Simulation summary

## SiS2-type beryllium dibromide, -3.6% uniaxial strain parallel to [001]
PBE+D3(BJ) results
theoretical energy band gap: 5.34 eV

## InScAl$_{2}$O$_{6}$ (No. 8)
MACE-MPA-0+D3(BJ) (machine-learned potential) results
remark: without LO-TO splitting
highest Γ-point phonon frequency: 761 cm⁻¹

## Li2ScTaS4 (P2/m), +3% uniaxial strain along [010]
optB88-vdW results
theoretical energy band gap: 0.00 eV

## RbFe$_{2}$Bi$_{2}$ (No. 139), (110)-layered antiferromagnetic order
PBEsol results
density of states within about 0.4 eV of the Fermi energy: 0.902 states/eV per atom
largest atomic spin magnetic moment: 2.188 μB
total energy with respect to the ferromagnetically initialised solution: 184.4 meV per Fe atom

## CoAl (cobalt monoaluminide) (No. 166), biaxially strained by -1% in the (0001) plane
PBEsol results
V/N: 11.8 Å^3/atom

## ordered InP$_{0.875}$As$_{0.125}$ (No. 146)
GFN1-xTB (tight binding) results
min. optical phonon freq. at Γ (imag. as negative): 35.31 cm⁻¹

## Ti5CN4 (I4/m), +1.6% biaxial strain in the (001) plane, other dimensions held
GFN1-xTB (tight binding) results
energy difference ΔE with respect to the unstrained lattice: 8.606 meV atom⁻¹
average of the two in-plane principal stresses (tension taken as positive): 7.974 GPa

## RbO4Cl (F-43m), +2.4% biaxial strain in the (001) plane, other dimensions held
PBE0@PBE results
theoretical direct band gap: 7.675 eV